DFT results

[r2SCAN+rVV10] tetragonal AgIn2SbTe2 in I-4m2: mean Bader basin volume (Ag) = 25.5 Å³, mean Bader basin volume (In) = 26.2 Å³, mean Bader basin volume (Sb) = 41.2 Å³, mean Bader basin volume (Te) = 42.1 Å³
[r2SCAN+rVV10] monoclinic C5H6ClCrNO3 in Cc: mean Bader basin volume (N) = 12.8 Å³, mean Bader basin volume (H) = 5.0 Å³, mean Bader basin volume (Cr) = 7.7 Å³, mean Bader basin volume (C) = 11.0 Å³, mean Bader basin volume (O) = 18.3 Å³, mean Bader basin volume (Cl) = 32.3 Å³
[r2SCAN] orthorhombic AlF3 (aluminum fluoride) in Cmmm: mean Bader basin volume (Al) = 3.0 Å³, mean Bader basin volume (F) = 14.2 Å³
[r2SCAN] orthorhombic ordered Hf0.25Zr0.75 in Imm2: mean Bader basin volume (Hf) = 26.4 Å³, mean Bader basin volume (Zr) = 22.1 Å³